Simulation summary

3R-silver gallate, V_Ag / hybrid DFT (HSE06) / transition level above valence band (0/-1) 0.09 eV / transition level below conduction band (0/-1) 1.93 eV
Ag6SiO4(SeO4) (I41/amd), B_Si / hybrid DFT (HSE06) / transition level above valence band (0/-1) 0.54 eV / transition level below conduction band (0/-1) 0.27 eV